Computed values

With r²SCAN+rVV10 shifted to the HSE06 gap, we obtain for tetragonal Fr$_{2}$TaOCl$_{5}$ in I4mm a direct-transition absorption onset at α = 1 × 10⁴ cm⁻¹ of 4.36 eV, a calculated E$_{onset}$ − E$_{g}$ of 0.30 eV, a direct-transition absorption onset at α = 10 × 10⁴ cm⁻¹ of 4.90 eV, an α at 589 nm (direct transitions only) of 0.00 per μm and an ideal solar cell efficiency for a 0.5 μm thick absorber with direct absorption only of 0.0 %.

Calculations on orthorhombic Rb$_{3}$Al$_{2}$(PO$_{4}$)$_{3}$ in Cmc2$_{1}$ with r²SCAN shifted to the HSE06 gap yield a direct-transition absorption onset at α = 1 × 10⁴ cm⁻¹ of 7.30 eV, a calculated E$_{onset}$ − E$_{g}$ of 1.03 eV, a direct-transition absorption onset at α = 10 × 10⁴ cm⁻¹ of 8.83 eV, an α at 589 nm (direct transitions only) of 0.00 per μm and an ideal solar cell efficiency for a 0.5 μm thick absorber with direct absorption only of 0.0 %.

Calculations on trigonal KGaCr$_{2}$O$_{8}$ (potassium gallium chromium oxide) in P$\bar{3}$ with r²SCAN shifted to the HSE06 gap yield a direct-transition absorption onset at α = 1 × 10⁴ cm⁻¹ of 4.04 eV, a calculated E$_{onset}$ − E$_{g}$ of 0.15 eV, a direct-transition absorption onset at α = 10 × 10⁴ cm⁻¹ of 4.13 eV, an α at 589 nm (direct transitions only) of 0.00 per μm and an ideal solar cell efficiency for a 0.5 μm thick absorber with direct absorption only of 0.0 %.

With r²SCAN+rVV10 shifted to the HSE06 gap, we obtain for C12H12FeN10O2 in P21/c a direct-transition absorption onset at α = 1 × 10⁴ cm⁻¹ of 2.95 eV, a calculated E$_{onset}$ − E$_{g}$ of 0.01 eV, a direct-transition absorption onset at α = 10 × 10⁴ cm⁻¹ of 3.05 eV, an α at 589 nm (direct transitions only) of 0.00 per μm and an ideal solar cell efficiency for a 0.5 μm thick absorber with direct absorption only of 4.8 %.

With r²SCAN+U shifted to the HSE06 gap, we obtain for LiNiCoF6 in P42nm a direct-transition absorption onset at α = 1 × 10⁴ cm⁻¹ of 3.08 eV, a calculated E$_{onset}$ − E$_{g}$ of 0.04 eV, a direct-transition absorption onset at α = 10 × 10⁴ cm⁻¹ of 3.55 eV, an α at 589 nm (direct transitions only) of 0.00 per μm and an ideal solar cell efficiency for a 0.5 μm thick absorber with direct absorption only of 3.6 %.

With r²SCAN+rVV10 shifted to the HSE06 gap, we obtain for monoclinic KNa(SH)$_{2}$ in C2/m a direct-transition absorption onset at α = 1 × 10⁴ cm⁻¹ of 4.40 eV, a calculated E$_{onset}$ − E$_{g}$ of 0.07 eV, a direct-transition absorption onset at α = 10 × 10⁴ cm⁻¹ of 5.44 eV, an α at 589 nm (direct transitions only) of 0.00 per μm and an ideal solar cell efficiency for a 0.5 μm thick absorber with direct absorption only of 0.0 %.

Calculations on monoclinic K$_{2}$Mg$_{2}$SeS$_{2}$ in C2/m with r²SCAN+rVV10 shifted to the HSE06 gap yield a direct-transition absorption onset at α = 1 × 10⁴ cm⁻¹ of 3.93 eV, a calculated E$_{onset}$ − E$_{g}$ of 1.20 eV, a direct-transition absorption onset at α = 10 × 10⁴ cm⁻¹ of 4.55 eV, an α at 589 nm (direct transitions only) of 0.00 per μm and an ideal solar cell efficiency for a 0.5 μm thick absorber with direct absorption only of 2.3 %.

With r²SCAN shifted to the HSE06 gap, we obtain for tetragonal Li$_{2}$MgSnS$_{4}$ (lithium magnesium tin sulfide) in I$\bar{4}$ a direct-transition absorption onset at α = 1 × 10⁴ cm⁻¹ of 3.66 eV, a calculated E$_{onset}$ − E$_{g}$ of 0.04 eV, a direct-transition absorption onset at α = 10 × 10⁴ cm⁻¹ of 4.04 eV, an α at 589 nm (direct transitions only) of 0.00 per μm and an ideal solar cell efficiency for a 0.5 μm thick absorber with direct absorption only of 0.7 %.

With r²SCAN+rVV10 shifted to the HSE06 gap, we obtain for CdCl2-type MgCl$_{2}$ a direct-transition absorption onset at α = 1 × 10⁴ cm⁻¹ of 7.06 eV, a calculated E$_{onset}$ − E$_{g}$ of 0.09 eV, a direct-transition absorption onset at α = 10 × 10⁴ cm⁻¹ of 7.83 eV, an α at 589 nm (direct transitions only) of 0.00 per μm and an ideal solar cell efficiency for a 0.5 μm thick absorber with direct absorption only of 0.0 %.

Calculations on tetragonal LaAcNb$_{2}$O$_{8}$ (lanthanum actinium niobium oxide) in I$\bar{4}$ with r²SCAN shifted to the HSE06 gap yield a direct-transition absorption onset at α = 1 × 10⁴ cm⁻¹ of 5.94 eV, a calculated E$_{onset}$ − E$_{g}$ of 0.12 eV, a direct-transition absorption onset at α = 10 × 10⁴ cm⁻¹ of 6.05 eV, an α at 589 nm (direct transitions only) of 0.00 per μm and an ideal solar cell efficiency for a 0.5 μm thick absorber with direct absorption only of 0.0 %.

With r²SCAN+rVV10 shifted to the HSE06 gap, we obtain for orthorhombic NbAsPCl$_{13}$ in Cmc2$_{1}$ a direct-transition absorption onset at α = 1 × 10⁴ cm⁻¹ of 3.37 eV, a calculated E$_{onset}$ − E$_{g}$ of 0.03 eV, a direct-transition absorption onset at α = 10 × 10⁴ cm⁻¹ of 3.46 eV, an α at 589 nm (direct transitions only) of 0.00 per μm and an ideal solar cell efficiency for a 0.5 μm thick absorber with direct absorption only of 1.8 %.

With r²SCAN+rVV10 shifted to the HSE06 gap, we obtain for rhombohedral K$_{8}$H$_{3}$Br$_{4}$Cl in R$\bar{3}$m a direct-transition absorption onset at α = 1 × 10⁴ cm⁻¹ of 4.98 eV, a calculated E$_{onset}$ − E$_{g}$ of 0.10 eV, a direct-transition absorption onset at α = 10 × 10⁴ cm⁻¹ of 5.22 eV, an α at 589 nm (direct transitions only) of 0.00 per μm and an ideal solar cell efficiency for a 0.5 μm thick absorber with direct absorption only of 0.0 %.

With r²SCAN+rVV10 shifted to the HSE06 gap, we obtain for monoclinic RbPb$_{2}$PuBr$_{8}$ (rubidium lead plutonium bromide) in P2/m a direct-transition absorption onset at α = 1 × 10⁴ cm⁻¹ of 3.90 eV, a calculated E$_{onset}$ − E$_{g}$ of 0.61 eV, a direct-transition absorption onset at α = 10 × 10⁴ cm⁻¹ of 5.39 eV, an α at 589 nm (direct transitions only) of 0.00 per μm and an ideal solar cell efficiency for a 0.5 μm thick absorber with direct absorption only of 0.2 %.

Calculations on monoclinic Sr$_{4}$AlNbO$_{8}$ (strontium aluminum niobium oxide) in P2$_{1}$/c with r²SCAN shifted to the HSE06 gap yield a direct-transition absorption onset at α = 1 × 10⁴ cm⁻¹ of 4.87 eV, a calculated E$_{onset}$ − E$_{g}$ of 0.26 eV, a direct-transition absorption onset at α = 10 × 10⁴ cm⁻¹ of 5.26 eV, an α at 589 nm (direct transitions only) of 0.00 per μm and an ideal solar cell efficiency for a 0.5 μm thick absorber with direct absorption only of 0.0 %.

Calculations on monoclinic Cs$_{2}$(H$_{3}$PO$_{4}$)(SeO$_{4}$) in P2$_{1}$/c with r²SCAN shifted to the HSE06 gap yield a direct-transition absorption onset at α = 1 × 10⁴ cm⁻¹ of 7.18 eV, a calculated E$_{onset}$ − E$_{g}$ of 0.68 eV, a direct-transition absorption onset at α = 10 × 10⁴ cm⁻¹ of 7.67 eV, an α at 589 nm (direct transitions only) of 0.00 per μm and an ideal solar cell efficiency for a 0.5 μm thick absorber with direct absorption only of 0.0 %.

With r²SCAN shifted to the HSE06 gap, we obtain for AgTa2F11 in Ibam a direct-transition absorption onset at α = 1 × 10⁴ cm⁻¹ of 4.77 eV, a calculated E$_{onset}$ − E$_{g}$ of 0.05 eV, a direct-transition absorption onset at α = 10 × 10⁴ cm⁻¹ of 5.42 eV, an α at 589 nm (direct transitions only) of 0.00 per μm and an ideal solar cell efficiency for a 0.5 μm thick absorber with direct absorption only of 0.0 %.

With r²SCAN shifted to the HSE06 gap, we obtain for monoclinic SrSn(AsO$_{4}$)$_{2}$ in C2/m a direct-transition absorption onset at α = 1 × 10⁴ cm⁻¹ of 5.00 eV, a calculated E$_{onset}$ − E$_{g}$ of 0.37 eV, a direct-transition absorption onset at α = 10 × 10⁴ cm⁻¹ of 6.11 eV, an α at 589 nm (direct transitions only) of 0.00 per μm and an ideal solar cell efficiency for a 0.5 μm thick absorber with direct absorption only of 0.0 %.

With r²SCAN shifted to the HSE06 gap+SOC, we obtain for SrPbSiS4 in P21/m a direct-transition absorption onset at α = 1 × 10⁴ cm⁻¹ of 3.17 eV, a calculated E$_{onset}$ − E$_{g}$ of 0.25 eV, a direct-transition absorption onset at α = 10 × 10⁴ cm⁻¹ of 3.38 eV, an α at 589 nm (direct transitions only) of 0.00 per μm and an ideal solar cell efficiency for a 0.5 μm thick absorber with direct absorption only of 2.8 %.

Calculations on La3Fe2Cr2CmO12 in Pmm2 with r²SCAN+U shifted to the HSE06 gap yield a direct-transition absorption onset at α = 1 × 10⁴ cm⁻¹ of 3.66 eV, a calculated E$_{onset}$ − E$_{g}$ of 0.12 eV, a direct-transition absorption onset at α = 10 × 10⁴ cm⁻¹ of 3.84 eV, an α at 589 nm (direct transitions only) of 0.00 per μm and an ideal solar cell efficiency for a 0.5 μm thick absorber with direct absorption only of 0.7 %.

With r²SCAN+rVV10 shifted to the HSE06 gap, we obtain for LaCeH2Cl4 in P-6m2 a direct-transition absorption onset at α = 1 × 10⁴ cm⁻¹ of 4.34 eV, a calculated E$_{onset}$ − E$_{g}$ of 0.00 eV, a direct-transition absorption onset at α = 10 × 10⁴ cm⁻¹ of 6.97 eV, an α at 589 nm (direct transitions only) of 0.00 per μm and an ideal solar cell efficiency for a 0.5 μm thick absorber with direct absorption only of 0.0 %.

With r²SCAN+rVV10 shifted to the HSE06 gap, we obtain for triclinic C$_{13}$H$_{20}$ClGaN$_{2}$O$_{2}$ in P$\bar{1}$ a direct-transition absorption onset at α = 1 × 10⁴ cm⁻¹ of 3.94 eV, a calculated E$_{onset}$ − E$_{g}$ of 0.02 eV, a direct-transition absorption onset at α = 10 × 10⁴ cm⁻¹ of 4.11 eV, an α at 589 nm (direct transitions only) of 0.00 per μm and an ideal solar cell efficiency for a 0.5 μm thick absorber with direct absorption only of 0.0 %.

Calculations on triclinic Mg(CH$_{2}$N$_{5}$)$_{2}$·4H$_{2}$O in P$\bar{1}$ with r²SCAN+rVV10 shifted to the HSE06 gap yield a direct-transition absorption onset at α = 1 × 10⁴ cm⁻¹ of 5.52 eV, a calculated E$_{onset}$ − E$_{g}$ of 0.18 eV, a direct-transition absorption onset at α = 10 × 10⁴ cm⁻¹ of 5.69 eV, an α at 589 nm (direct transitions only) of 0.00 per μm and an ideal solar cell efficiency for a 0.5 μm thick absorber with direct absorption only of 0.0 %.

With r²SCAN shifted to the HSE06 gap, we obtain for triclinic LiTaTe$_{3}$O$_{12}$ in P1 a direct-transition absorption onset at α = 1 × 10⁴ cm⁻¹ of 3.92 eV, a calculated E$_{onset}$ − E$_{g}$ of 0.43 eV, a direct-transition absorption onset at α = 10 × 10⁴ cm⁻¹ of 4.35 eV, an α at 589 nm (direct transitions only) of 0.00 per μm and an ideal solar cell efficiency for a 0.5 μm thick absorber with direct absorption only of 0.3 %.

With r²SCAN shifted to the HSE06 gap, we obtain for monoclinic CaPbGeO$_{5}$ in C2/c a direct-transition absorption onset at α = 1 × 10⁴ cm⁻¹ of 3.50 eV, a calculated E$_{onset}$ − E$_{g}$ of 0.55 eV, a direct-transition absorption onset at α = 10 × 10⁴ cm⁻¹ of 4.04 eV, an α at 589 nm (direct transitions only) of 0.00 per μm and an ideal solar cell efficiency for a 0.5 μm thick absorber with direct absorption only of 1.1 %.